{"formula": "Y4N2Te2S", "sg": "C2/m", "xc": "HSE06 + SOC", "Seebeck coefficient along the maximum-conductivity direction at zero doping and T = 900 K [μV K⁻¹]": 71, "thermopower S at 900 K (undoped, direction of second-highest electrical conductivity) [μV K⁻¹]": 198, "intrinsic thermopower along the third most conductive direction at 900 K [μV K⁻¹]": 562}
{"formula": "δ-tantalum oxynitride", "xc": "r2SCAN + SOC", "S (undoped, 900 K) [μV K⁻¹]": -275}
{"formula": "BaSe₂ (barium diselenide)", "sg": "C2/c, monoclinic", "xc": "HSE06 + SOC", "S (undoped, 900 K) [μV K⁻¹]": -767}
{"formula": "In₂TeSe₂", "sg": "I4₁md, tetragonal", "xc": "r2SCAN + SOC", "intrinsic Saa(900 K) [μV K⁻¹]": -818, "undoped thermopower at 900 K with ∇T along c [μV K⁻¹]": -865}